Simulation summary

reaction Rh(CH2CHCHCH2)(Cp)* → Rh(Cp)* + CH2CHCHCH2* on Rh(111) precovered with 12.7 H per nm², supercell area of 1.57 nm² by harmonic transition-state theory on RPBE//rev-vdW-DF2 (remark: an adsorbate's ring lies on the surface, and has nearly left its metal; an adsorbed state may be short-lived; no saddle was found on the path; may be too fast, as any rise to the separated fragments isn't counted; the reactant is unbound in this method, so this means little) => base-10 logarithm of the forward reaction rate constant in s⁻¹ at 200 °C 3.9, base-10 logarithm of the forward reaction rate constant in s⁻¹ at 300 °C 6.2, base-10 logarithm of the forward reaction rate constant in s⁻¹ at 400 °C 7.8
elementary step AlCl3* + NiCl2* → AlCl4* + NiCl* on Al-terminated NiAl(100) by harmonic transition-state theory on RPBE//rev-vdW-DF2 (remark: close to its periodic image, so may depend on the cell's size) => lg(kf/s⁻¹) at 200 °C, site-normalised, unit coverages 2.8, lg(kf/s⁻¹) at 300 °C, site-normalised, unit coverages 4.5, lg(kf/s⁻¹) at 400 °C, site-normalised, unit coverages 5.7, log₁₀(k_−1/s⁻¹), reverse step, per site with θ = 1 for each reacting adsorbate, T = 300 °C 7.4
*Al(CH3)3 → *Al(CH3)2 + *CH3 on Ru(10-15) (CH3 precoverage 7.4 nm⁻²), supercell area of 1.35 nm² by harmonic transition-state theory on optB88-vdW//rev-vdW-DF2 (remark: the same calculation in rev-vdW-DF2 missed its lab check on clean surfaces' barriers; a bond is so stretched that an adsorbate may be little more than its pieces; the layer rearranges into a higher form than its reference, and a lower one may exist; an adsorbed state may be short-lived; may be too fast, as any rise to the separated fragments isn't counted) => base-10 logarithm of the forward reaction rate constant in s⁻¹ at 200 °C 11.4, base-10 logarithm of the forward reaction rate constant in s⁻¹ at 300 °C 11.6, base-10 logarithm of the forward reaction rate constant in s⁻¹ at 400 °C 11.8
the reaction NH2* + O* → NH* + OH* on Al/Ru-terminated RuAl(110) by harmonic transition-state theory on r2SCAN+rVV10//rev-vdW-DF2 (remark: the same calculation in rev-vdW-DF2 missed its lab check on barriers; the slab's lower magnetic state isn't used) => lg(kf/s⁻¹) at 200 °C, site-normalised, unit coverages 4.6, lg(kf/s⁻¹) at 300 °C, site-normalised, unit coverages 6.0, lg(kf/s⁻¹) at 400 °C, site-normalised, unit coverages 7.1, log₁₀(k_−1/s⁻¹), reverse step, per site with θ = 1 for each reacting adsorbate, T = 300 °C 6.0
CH2CHCH(CH2)O* → CH2CHCHCH2* + O* on Ir(100) by harmonic transition-state theory on r2SCAN+rVV10//rev-vdW-DF2 (remark: the same calculation in rev-vdW-DF2 missed its lab check on barriers) => base-10 logarithm of the forward reaction rate constant in s⁻¹ at 200 °C 6.4, base-10 logarithm of the forward reaction rate constant in s⁻¹ at 300 °C 7.7, base-10 logarithm of the forward reaction rate constant in s⁻¹ at 400 °C 8.6, log₁₀(k_−1/s⁻¹), reverse step, per site with θ = 1 for each reacting adsorbate, T = 300 °C 1.2
Mo((CH3)3CN)2(N(CH3)2)2* → Mo((CH3)3CN)(N(CH3)2)2* + (CH3)3CN* on Mo(321) at an Al precoverage of 5.4 nm⁻², supercell area of 1.67 nm² by harmonic transition-state theory on optB88-vdW//rev-vdW-DF2 (remark: the same calculation in rev-vdW-DF2 missed its lab check on clean surfaces' barriers; may be too fast, as any rise to the separated fragments isn't counted) => base-10 logarithm of the forward reaction rate constant in s⁻¹ at 200 °C 13.0, base-10 logarithm of the forward reaction rate constant in s⁻¹ at 300 °C 13.1, base-10 logarithm of the forward reaction rate constant in s⁻¹ at 400 °C 13.1, log10 of the reactive uptake coefficient per gas-surface collision at T = 300 °C 0.0
the reaction Si2Cl6* → SiCl2SiCl3* + Cl* on Si-terminated tetragonal MoSi2(112) precovered with 1.8 C6H6 per nm², 1.65 nm² cell by harmonic transition-state theory on optB88-vdW//rev-vdW-DF2 (remark: the same calculation in rev-vdW-DF2 missed its lab check on clean surfaces' barriers; may be too fast, as any rise to the separated fragments isn't counted) => base-10 logarithm of the forward reaction rate constant in s⁻¹ at 200 °C 5.4, base-10 logarithm of the forward reaction rate constant in s⁻¹ at 300 °C 6.6, base-10 logarithm of the forward reaction rate constant in s⁻¹ at 400 °C 7.5, log10(sr) at 300 °C, with sr the reactive sticking coefficient without blocking by the layer -2.2